Calculated properties

| compound | system | method | remark | energy of the transition state less that on the clean surface, both relative to the gas [eV] |
|---|---|---|---|---|
| elementary step C2H2_ad → 2 CH_ad on Rh(111) with an O precoverage of 11.9 × 10¹⁴ atoms/cm² | slab area 1.01 × 10⁻¹⁴ cm² per cell | r²SCAN+rVV10//rev-vdW-DF2 | the same calculation in rev-vdW-DF2 missed its lab check on clean surfaces' barriers; the layer rearranges into a higher form than its reference, and a lower one may exist; the slab's lower magnetic state isn't used; the clean surface's value is doubtful | 1.97 |
| reaction Ni(Cp)* → Ni(cyclo[CCHCHCHCH])* + H* on Al/Ni-terminated NiAl(110) precovered with 3.2 I per nm² | slab area 0.94 × 10⁻¹⁴ cm² per cell | r²SCAN+rVV10//rev-vdW-DF2 | the same calculation in rev-vdW-DF2 missed its lab check on clean surfaces' barriers; the barrier may be too high, as the path starts above the reactants' lowest state; it binds differently on the clean surface | -0.04 |
| reaction MoH2Cp2* → MoH2(cyclo[CCHCHCHCH])(Cp)* + H* on Mo(110) precovered with 11.4 H per nm² | slab area 1.75 × 10⁻¹⁴ cm² per cell | RPBE//rev-vdW-DF2 | the barrier may be far too high, as the path may not begin at the reactant's lowest pose; the clean surface's value is doubtful | 1.13 |
| reaction Ru(C6H6)(tmm)* → Ru(CH2C(CH)CH2)(C6H6)* + H* on Ru(0001) precovered with 12.6 O per nm² | 1.59 nm² cell, tmm: trimethylenemethane | RPBE//rev-vdW-DF2 | the barrier may be too low, as DFT didn't follow the whole path; it binds differently on the clean surface; the clean surface's cell may differ in width; the top lies below the separated reactants or products | 1.62 |
| the reaction Ir(EtCp)(cod)* + O* → Ir(cyclo[C(CHCH3)CHCHCHCH])(cod)* + OH* on Ir(111) precovered with 5.0 O per nm² | 1.61 nm² cell, cod: 1,5-cyclooctadiene | rev-vdW-DF2 | this method missed its lab check on clean surfaces' barriers; the clean surface's cell may differ in width | -0.03 |
| decomposition of adsorbed TiI4 to adsorbed TiI3 and adsorbed I on silicon-terminated C54 TiSi2(111) with 17.6 preadsorbed titanium atoms per square nanometer | slab area 1.36 × 10⁻¹⁴ cm² per cell | optB88-vdW//rev-vdW-DF2 | the same calculation in rev-vdW-DF2 missed its lab check on clean surfaces' barriers; the clean surface's value is doubtful | -4.87 |
| reaction Ni(acac)2* → Ni(acac)* + acac* on Ni/Si-terminated NiSi(111) precovered with 1.3 acac per nm² | 1.54 nm² cell, acac: acetylacetonate | rev-vdW-DF2 | this method missed its lab check on clean surfaces' barriers; the saddle has no imaginary mode on a rigid slab; it binds differently on the clean surface; DFT didn't follow the whole path; the clean surface's value is doubtful | 0.87 |
| MoCl* dissociation into Mo* and Cl* on O-precovered, Si-terminated tetragonal MoSi2(112) (12.1 O/nm²) | slab area 1.24 × 10⁻¹⁴ cm² per cell | r²SCAN+rVV10//rev-vdW-DF2 | the same calculation in rev-vdW-DF2 missed its lab check on clean surfaces' barriers; the layer has a lower arrangement that the search missed; the saddle has no imaginary mode on a rigid slab; the surface itself rearranges; the layer rearranges into a higher form than its reference, and a lower one may exist; may include a further rebuilding of the surface | 1.15 |
| reaction Al(CH3)3* → Al(CH3)2* + CH3* on Al-terminated θ-CuAl2(001) precovered with 2.2 dmap per nm² | 1.83 nm² cell, dmap: 1-dimethylamino-2-propoxide | optB88-vdW//rev-vdW-DF2 | the same calculation in rev-vdW-DF2 missed its lab check on clean surfaces' barriers; the surface itself rearranges; the layer rearranges into a higher form than its reference, and a lower one may exist; getting through the layer probably has a higher barrier; it binds differently on the clean surface; the clean surface's cell may differ in width | 0.57 |
| elementary step SiH4* → SiH3* + H* on the Si-terminated (111) surface of CoSi2 at a preadsorbed Si coverage of 16.1 nm⁻² | slab area 1.12 × 10⁻¹⁴ cm² per cell | RPBE//rev-vdW-DF2 | the clean surface's value is doubtful; it binds differently on the clean surface | 0.72 |